Crystal, Symmetry, Theory, Result
Ni₂H₃AsO₆, "Cm, no. 8", r2SCAN+rVV10, mass density 4.72 g cm⁻³; formation energy with respect to competing phases 4 meV per atom; cohesive energy E_c 4.33 eV per atom
Mg₄BeSi₁₀O₂₅, "Cc, no. 9", r2SCAN, mass density 2.42 g cm⁻³; formation energy with respect to competing phases 40 meV per atom; cohesive energy E_c 6.21 eV per atom
Zr₂NbCuZn₂, "P4/mmm, no. 123", PBE, mass density 7.53 g cm⁻³; formation energy with respect to competing phases 96 meV per atom; cohesive energy E_c 4.31 eV per atom; DOS(E_F) 0.82 per eV per atom
GeS₄, "I4₁/amd, no. 141", r2SCAN+rVV10, mass density 2.50 g cm⁻³; cohesive energy E_c 3.34 eV per atom
BaAcAgO3, Pmmn, r2SCAN, mass density 7.43 g cm⁻³; formation energy with respect to competing phases 92 meV per atom; cohesive energy E_c 5.26 eV per atom
Ba₆AuInN₂, "P6̄m2, no. 187", r2SCAN, mass density 5.63 g cm⁻³; formation energy with respect to competing phases 34 meV per atom; cohesive energy E_c 3.36 eV per atom; DOS(E_F) 0.65 per eV per atom
Hg₂GeS₄, "P4̄2m, no. 111", r2SCAN, mass density 5.74 g cm⁻³; cohesive energy E_c 2.66 eV per atom
PdPtBi₄, "P4/mmm, no. 123", r2SCAN+rVV10, mass density 12.16 g cm⁻³; formation energy with respect to competing phases 36 meV per atom; cohesive energy E_c 3.67 eV per atom; DOS(E_F) 0.33 per eV per atom
D022 TaPd3, I4/mmm, r2SCAN, mass density 13.68 g cm⁻³; formation energy with respect to competing phases -53 meV per atom; cohesive energy E_c 5.55 eV per atom; DOS(E_F) 0.33 per eV per atom
Sr₂CuGa, "R3m, no. 160", r2SCAN, mass density 3.81 g cm⁻³; formation energy with respect to competing phases 17 meV per atom; cohesive energy E_c 2.86 eV per atom; DOS(E_F) 0.71 per eV per atom
Th₂Tc₃Ga, "Cmcm, no. 63", r2SCAN, mass density 11.76 g cm⁻³; formation energy with respect to competing phases 22 meV per atom; cohesive energy E_c 5.85 eV per atom; DOS(E_F) 0.92 per eV per atom
Sr₂H₂IBr, "P4/nmm, no. 129", r2SCAN+rVV10, mass density 4.48 g cm⁻³; formation energy with respect to competing phases 1 meV per atom; cohesive energy E_c 3.43 eV per atom